Calculated properties

- TiPd2 (I4/mmm): DFT-PBE electronic density of states near the Fermi level (within about 0.2 eV) 0.715 states/eV per atom, average electron speed at the Fermi level 3.165 10⁵ m/s, isotropically averaged Drude plasma energy 4.329 eV, intraband plasma energy for polarisation parallel to the basal plane 4.783 eV, intraband plasma frequency ω<sub>p</sub> (E ∥ c) 3.235 eV, ⟨ρλ⟩ (orientational average) 11.35 10⁻¹⁶ Ω m²
- niobium hemicarbide (P-3m1): DFT-PBE electronic density of states near the Fermi level (within about 0.2 eV) 0.453 states/eV per atom, average electron speed at the Fermi level 2.981 10⁵ m/s
- PtTe (platinum telluride) (P-6m2), keeping the ZrTe lattice: DFT-PBEsol electronic density of states near the Fermi level (within about 0.2 eV) 0.682 states/eV per atom, average electron speed at the Fermi level 4.940 10⁵ m/s, isotropically averaged Drude plasma energy 5.647 eV, intraband plasma energy for polarisation parallel to the basal plane 5.424 eV, intraband plasma frequency ω<sub>p</sub> (E ∥ c) 6.068 eV, ⟨ρλ⟩ (orientational average) 9.677 10⁻¹⁶ Ω m²
- AuCu3-type ScIn3 (Pm-3m): DFT-PBEsol electronic density of states near the Fermi level (within about 0.2 eV) 0.478 states/eV per atom, isotropically averaged Drude plasma energy 6.189 eV, ⟨ρλ⟩ (orientational average) 10.45 10⁻¹⁶ Ω m²
- ZrVN2 (R-3m): DFT (LDA) electronic density of states near the Fermi level (within about 0.2 eV) 0.466 states/eV per atom, average electron speed at the Fermi level 4.616 10⁵ m/s
- Nb-Ta-Mo compound NbTaMo<sub>2</sub> (Fm-3m), keeping the NbWMo<sub>2</sub> lattice: DFT-PBE electronic density of states near the Fermi level (within about 0.2 eV) 0.594 states/eV per atom
- sodium zinc antimonide (P4/nmm), under biaxial strain of -2% in the (001) plane: DFT-PBEsol (remark: doubtful) electronic density of states near the Fermi level (within about 0.2 eV) 0.080 states/eV per atom
- AlCu (P63/mmc): PBE+SOC electronic density of states near the Fermi level (within about 0.2 eV) 0.261 states/eV per atom, average electron speed at the Fermi level 7.673 10⁵ m/s
- Hf<sub>2</sub>TiN<sub>3</sub> (hafnium titanium nitride) (P-3m1): rev-vdW-DF2 electronic density of states near the Fermi level (within about 0.2 eV) 0.333 states/eV per atom
- NbRu2Al (P4/mmm): DFT-PBEsol electronic density of states near the Fermi level (within about 0.2 eV) 0.312 states/eV per atom, average electron speed at the Fermi level 4.402 10⁵ m/s, polycrystalline shear modulus in the Voigt-Reuss-Hill approximation 119.3 GPa, VRH-averaged elastic modulus E 307.1 GPa, elastic tensor component C<sub>11</sub> 398.3 GPa, elastic tensor component C<sub>12</sub> 161.0 GPa
- elemental potassium (Im-3m), +2% strain along the [110] axis, no transverse cell relaxation: DFT-r2SCAN electronic density of states near the Fermi level (within about 0.2 eV) 0.711 states/eV per atom, average electron speed at the Fermi level 8.940 10⁵ m/s, isotropically averaged Drude plasma energy 4.205 eV, ⟨ρλ⟩ (orientational average) 23.27 10⁻¹⁶ Ω m², strain energy 0.507 meV/atom, stress along the uniaxial loading direction (positive for tension) 0.109 GPa; vs measured: unstrained K (Im-3m): plasma energy = 3.84 eV (300 K, extrapolated from infrared, Drude fit from infrared)
- TaMoN (tantalum molybdenum nitride) (P3m1): DFT-r2SCAN electronic density of states near the Fermi level (within about 0.2 eV) 0.593 states/eV per atom, average electron speed at the Fermi level 5.805 10⁵ m/s, polycrystalline shear modulus in the Voigt-Reuss-Hill approximation 91.15 GPa, VRH-averaged elastic modulus E 247.2 GPa, elastic tensor component C<sub>11</sub> 408.1 GPa, elastic tensor component C<sub>12</sub> 158.3 GPa
- delta-titanium(II) hydride: DFT (LDA) electronic density of states near the Fermi level (within about 0.2 eV) 0.566 states/eV per atom, average electron speed at the Fermi level 1.950 10⁵ m/s
- face-centered cubic palladium: DFT-PBEsol electronic density of states near the Fermi level (within about 0.2 eV) 2.121 states/eV per atom, average electron speed at the Fermi level 2.953 10⁵ m/s, polycrystalline shear modulus in the Voigt-Reuss-Hill approximation 53.05 GPa, VRH-averaged elastic modulus E 146.4 GPa, elastic tensor component C<sub>11</sub> 244.9 GPa, elastic tensor component C<sub>12</sub> 182.8 GPa; vs measured: shear modulus = 43 GPa (polycrystal, coarse-grained, fully dense), Young's modulus = 123 GPa (fcc), C11 = 222.13 GPa (single crystal, 293 K, ultrasonic), C12 = 176 GPa (cubic, single crystal)
- ZrVC2 (P4/mmm): DFT-PBEsol electronic density of states near the Fermi level (within about 0.2 eV) 0.475 states/eV per atom, average electron speed at the Fermi level 4.015 10⁵ m/s, polycrystalline shear modulus in the Voigt-Reuss-Hill approximation 181.3 GPa, VRH-averaged elastic modulus E 440.8 GPa, elastic tensor component C<sub>11</sub> 489.4 GPa, elastic tensor component C<sub>12</sub> 167.7 GPa
- Ta-Nb-Ru compound TaNbRu<sub>2</sub> (P4/mmm): rev-vdW-DF2 electronic density of states near the Fermi level (within about 0.2 eV) 0.896 states/eV per atom, average electron speed at the Fermi level 3.890 10⁵ m/s